Simulation summary

At the DFT (LDA) level, Nb3S2Te4 (space group P3m1, trigonal) (remark: doubtful: it includes the strain energy of another functional's geometry) shows a formation energy per atom of -0.7 eV per atom.

According to SCAN+rVV10, N5Ti4W (space group I4/mmm, tetragonal) (remark: doubtful: it includes the strain energy of another functional's geometry) has a formation energy per atom of -1.6 eV per atom.

At the MACE-MPA-0 (machine-learned potential) level, C4Hf5O (space group Immm, orthorhombic) shows a formation energy per atom of -1.4 eV per atom.

According to DFT-PBEsol, Ag2PtZn2 (space group Cm, monoclinic) (remark: doubtful: it relaxed to a cell whose proportions differ from the given one's by over 8%) has a formation energy per atom of -0.2 eV per atom.

At the r²SCAN+D3(BJ) level, SSe5Sn2Ta (space group P3m1, trigonal) (remark: doubtful: it includes the strain energy of another functional's geometry) shows a formation energy per atom of -0.6 eV per atom.

According to MACE-MPA-0 (machine-learned potential), Pd3PtY2 (space group R-3m, rhombohedral) has a formation energy per atom of -0.9 eV per atom.

According to vdW-DF-C09, HfIr5Al4 (space group P4/mmm) (remark: doubtful: it includes the strain energy of another functional's geometry) has a formation energy per atom of -1.0 eV per atom.

At the DFT-r2SCAN level, CuGaSr (space group P63/mmc, hexagonal) shows a formation energy per atom of -0.3 eV per atom.